Calculated properties

PBEsol predicts that Al3SbAs2 [P3m1] has a calculated minimum vertical band gap of 0.646 eV.
PBEsol predicts that a two-dimensional crystal of AsSc3SeTe5 has a calculated minimum vertical band gap of 0.265 eV.
HSEsol predicts that a two-dimensional crystal of HfSe6Ti2 (remark: doubtful: the step to a band edge, which was taken from another method's bands, may not hold here) has a calculated minimum vertical band gap of 0.813 eV.
LDA predicts that CrO3 [Ama2] has a calculated minimum vertical band gap of 1.873 eV. In experiments on it, the optical gap is 2.0 eV (crystalline).
PBEsol predicts that a two-dimensional crystal of MgO2Pb (-1.5% equibiaxial in-plane strain) has a calculated minimum vertical band gap of 3.318 eV.
optB86b-vdW gives HfO8Si2Zr [I-4m2] (+2% [001] uniaxial strain) a calculated minimum vertical band gap of 5.014 eV.
PBE0@PBE predicts that BiLi2NbO6 [R-3] (-0.75% [0001] uniaxial strain) has a calculated minimum vertical band gap of 4.011 eV.
LDA gives BrIIn2 [Cm] (ε_biax = -2% in the (001) plane) a calculated minimum vertical band gap of 0.597 eV.